atomic C on the Si-terminated C49-TiSi2(021) surface, axes a < c < b, 1.2 C atoms/nm², most stable site; rev-vdW-DF2 (remark: the real surface would probably be partly covered by its own adatoms); height of C above the clean surface's top atoms 0.09 Å; distance from C to the nearest Si 1.78 Å; distance from C to the nearest Ti 2.21 Å; Bader charge of C -2.15 e